DFT results

We ran DFT-PBEsol on Pu2O2ICl [P4mm] (remark: doubtful: the cell and its end members may not have kept one structure) and found that its alloy formation enthalpy from the P4/nmm parent compounds PuOCl and PuOI is 21.44 meV/atom.